Simulation summary

compound & symmetry & case & measured & functional & remark & result \\
\hline
SnGe2N4 & Imma & - & - & r2SCANh & - & calculated band gap 1.90 eV \\
CsIrTe2 & P63/mmc & - & - & DSH & - & calculated band gap 1.63 eV \\
trigonal ordered ZnSe0.125Te0.875 & P3m1 & - & - & PET-OMAD-S (machine-learned potential) & - & elastic modulus C44 19.80 GPa; polycrystalline Poisson's ratio ν (Hill average) 0.299; speed of sound (longitudinal, polycrystalline) 3.760 km/s; S-wave velocity of the polycrystalline material 2.014 km/s; θD from the mean sound velocity 222.3 K \\
tetragonal Zr2Al & I4/mmm & - & Zr2Al (phase not stated): resistivity 80 μΩ cm (293 K) & PBEsol & - & ρph(300 K) in the ab plane 26.86 uOhm cm; 300 K lattice-scattering resistivity along c 44.11 uOhm cm; λ 0.598; electron MFP at 300 K 3.988 nm \\
ScAgSSe & R3m & - & - & PBEsol & - & bulk modulus 73 GPa \\
rhombohedral Ga2Al3P2Bi3 & R3m & - & - & r²SCAN & - & V/N 27.0 Å³/atom \\
tetragonal ordered Sn0.5Si0.5Se2 & I-4 & - & - & PBEsol & - & εs 11.0 \\
monoclinic ZrSn2S6 & C2/m & - & - & rVV10 & - & harmonic average of the effective mass of holes over crystal directions 0.444 m_e \\
rhombohedral VRuCoSi3 & R3m & pressurized to 12 GPa & - & PBEsol & without LO-TO splitting & top zone-centre optical mode 408 cm⁻¹ \\
cubic BaF2 & - & biaxially strained by -0.8% in the (110) plane & unstrained BaF2 (Fm-3m): thermal conductivity 10.9 W/(m K) (single crystal, 305 K) & PET-OMat-S (machine-learned potential) & - & lowest Γ-point phonon frequency excluding acoustic modes (imaginary reported as negative) 171.7 cm⁻¹; average κL at 300 K 5.656 W/m·K; directionally averaged lattice thermal conductivity at 300 K without isotope scattering 5.667 W/m·K \\
rhombohedral AuNiS2 & R-3m & - & - & HSE06 & - & lowest Γ-point phonon frequency excluding acoustic modes (imaginary reported as negative) 84.23 cm⁻¹ \\
monoclinic Cu2HgGeTe2SSe & Cm & uniaxial strain ∥ [001]: +2.4%, transverse dimensions constant & - & PET-MAD-S 1.6 (machine-learned potential) & without LO-TO splitting & top zone-centre optical mode 284 cm⁻¹ \\
trigonal KAgTiF6 & P312 & - & - & r²SCAN & - & lowest Γ-point phonon frequency excluding acoustic modes (imaginary reported as negative) -28.66 cm⁻¹; one-third of the trace of the high-frequency dielectric tensor 2.219; n_avg (long-wavelength limit, mean over directions) 1.490; ne − no -0.102 \\
hexagonal Ni2SnSb & P-6m2 & biaxially strained by +1.2% in the (0001) plane & - & PBEsol+DMFT & - & maximum PM-phase persistent d-shell moment 0.062 μB; instantaneous d-shell moment (maximum over sites) 0.968 μB; mass enhancement m*/m 1.246 \\
hexagonal ordered YCl1.5I1.5 & P-6 & - & - & r²SCAN & doubtful: it relaxed to a cell whose proportions differ from the given one's by over 8% & lowest Γ-point phonon frequency excluding acoustic modes (imaginary reported as negative) 32.12 cm⁻¹; one-third of the trace of the high-frequency dielectric tensor 3.750; n_avg (long-wavelength limit, mean over directions) 1.937; ne − no 0.254 \\
hexagonal KLuO2 & P6_3/mmc & - & - & LDA & - & θD from the mean sound velocity 402.6 K \\
hexagonal ZrAuZn4 & P6/mmm & biaxially strained by +1.6% in the (11-20) plane & - & PET-MAD-S 1.6 (machine-learned potential) & without LO-TO splitting & top zone-centre optical mode 231 cm⁻¹ \\
orthorhombic MgHfZnGa & Pmmm & - & - & r²SCAN & - & formation energy from the elements -0.30 eV/atom \\
tetragonal Ga2AlBAs4 & P-42m & - & - & r²SCAN & without LO-TO splitting & top zone-centre optical mode 521 cm⁻¹ \\
tetragonal AgBiS2 & P-4m2 & lattice parameters set to AgInS2 values & - & PBEsol & without LO-TO splitting & top zone-centre optical mode 311 cm⁻¹ \\
tetragonal FrRb2TaO4 & I-42m & biaxially strained by +1% in the (001) plane & - & r2SCAN+D3(BJ)-ATM & - & elastic strain energy 0.742 meV per atom; direction-averaged in-plane stress σip (positive for tension) 0.513 GPa \\
tetragonal AgHg2InS4 & I-42m & - & - & PET-MAD-S 1.6 (machine-learned potential) & - & bulk modulus 54 GPa \\
trigonal In4NAs2P & P3m1 & - & - & SCAN+rVV10 & - & formation energy from the elements -0.09 eV/atom \\
monoclinic HgSbO2F & P2_1/m & lattice parameters set to CdSbO2F values & - & DD-r2SCANH+SOC & - & calculated direct gap Eg,dir 2.486 eV \\
tetragonal ZrPd2Au & I4/mmm & - & - & AM05 & - & formation energy from the elements -0.75 eV/atom \\
monoclinic ordered Si0.5Ge0.125Sn0.375 & Cm & - & - & SevenNet-l3i5 (machine-learned potential) & - & θD from the mean sound velocity 275.1 K \\
hexagonal Ta2WVP4 & P-6m2 & - & - & SevenNet-l3i5 (machine-learned potential) & - & lowest Γ-point phonon frequency excluding acoustic modes (imaginary reported as negative) 85.24 cm⁻¹ \\
FrCsAt2 & P4/mmm & -0.8% biaxial strain in the (001) plane & - & PET-MAD-S 1.6 (machine-learned potential) & - & elastic strain energy 0.401 meV per atom; direction-averaged in-plane stress σip (positive for tension) -0.136 GPa \\
rhombohedral BeZnSeTe & R3m & +3% strain applied along the [1-100] axis & - & HSE06 & - & calculated band gap 2.23 eV \\
monoclinic GaAl4As2N3 & C2 & - & - & HISS+SOC & - & calculated band gap 2.10 eV \\
rhombohedral SbScO3 & R3m & - & - & r²SCAN & - & εs 11.6 \\
cubic SrLaAgCu & F-43m & - & - & r²SCAN & - & intrinsic resistivity at 300 K 32.6 uOhm cm \\